formula & space group & case & functional & remark & result \\
\hline
CuAl$_{2}$ (copper dialuminide) & I4/mcm, No. 140 & V_Cu–H complex, hydrogen absorbed from gaseous H$_{2}$ at a site bordered by 2 Al, counting the cost of creating the vacancy by moving one Cu to its elemental phase & PBEsol on rescaled r2SCAN geometries & not checked against measurements; a site further from the vacancy may bind it more & solution energy without ZPE correction 1.48 eV; ZPE-corrected solution energy (ZPE from r2SCAN) 1.54 eV \\
amorphous InGaZnO4 & - & Zn atom (neighbours O at 1.91, 1.98, 2.08 and 2.24 Å; H at 1.79 Å; nearest metal In at 3.08 Å; 1.79 Å from the defect) at interstitial H (charge -1; as H on metal; nearest metals Zn at 1.8 Å, In at 2.0 Å, Ga at 2.8 Å, Ga at 3.1 Å and In at 3.2 Å) & HSE06 ΔSCF on r2SCAN geometries & not checked against measurements; a learned potential made the glass; usually not the lowest form at this charge; without the cell's charged background, about 0.2 eV higher per unit of positive charge & Zn 2p chemical shift in binding energy, referenced to the average of all Zn sites in the defect-free film -0.27 eV \\